First-principles data

compound	symmetry	system	method	remark	result
monoclinic hafnia	P2_1/c	Sc_Hf-N_O pair, most stable geometry for each charge state	HSE06 hybrid DFT	the supercell may bias an open shell's anisotropy; not checked against measurements	formation energy change ΔE_form at the VBM for defect charge +1 and a -1.5% hydrostatic change in cell volume 35 meV; formation energy change ΔE_form at the VBM for defect charge +1 and a +1.5% hydrostatic change in cell volume -32 meV; formation enthalpy change of the defect in charge state +1 with -2% equibiaxial strain in the (001) plane, Fermi energy at the valence-band edge -2 meV; formation enthalpy change of the defect in charge state +1 with +2% equibiaxial strain in the (001) plane, Fermi energy at the valence-band edge -95 meV; strain-induced shift in formation energy for charge state q = +1 with E_F at the valence band maximum, uniaxial stress along [100], ε = -1% 22 meV; strain-induced shift in formation energy for charge state q = +1 with E_F at the valence band maximum, uniaxial stress along [100], ε = +1% -22 meV
4H-SiC	P63mc	Ga on Si's site next to vanadium (V, which isn't a vacancy) on Si's site, in its lowest form at each charge	HSE06 hybrid DFT	not checked against measurements	ΔE_f (q = 0) at a hydrostatic volume change ΔV/V_0 = -1.5% 134 meV; ΔE_f (q = 0) at a hydrostatic volume change ΔV/V_0 = +1.5% -131 meV; change in defect formation energy at -2% biaxial strain in the (001) plane for charge state 0 380 meV; change in defect formation energy at +2% biaxial strain in the (001) plane for charge state 0 -404 meV; formation energy at -1% strain under [100] uniaxial stress relative to the unstrained crystal, charge state 0, energetically most favourable orientation 70 meV; formation energy at +1% strain under [100] uniaxial stress relative to the unstrained crystal, charge state 0, energetically most favourable orientation -88 meV